{"compound": "tetragonal Ti2N", "space_group": "P4_2/mnm", "system": "interstitial Re", "method": "DFT-r2SCAN", "magnetic moment of Re [μB]": 0, "relaxation volume [Å³]": 21.2, "shortest Re-Ti distance [Å]": 2.19}